HSE06 run on ScTiFe4 in F-43m (remark: doubtful) finished: total magnetic moment per atom = 1.21 Bohr magnetons per atom